DFT results

B3LYP-D4/C-PCM with no outer waters gives the uncharged aqueous species [MoO2(C9H6NO)(OH)(H2O)] (distorted octahedral, singlet, ligand bound by 1 phenolic O and 1 ring N; ligand, in any protonation state: 8-hydroxyquinolinate) a bond length from Mo to the ligand's phenolic O of 2.001 Å, a Mo–N_ring bond distance of 2.327 Å, a shortest bond length from Mo to oxo of 1.704 Å, a longest bond length from Mo to oxo of 1.716 Å, a Mo–OH distance of 1.915 Å and a distance between molybdenum and the coordinated water oxygen of 2.421 Å.